Calculated properties

With r2SCAN meta-GGA, we obtain for CaGeSi (#74) a cell volume per atom of 19.7 Å^3/atom.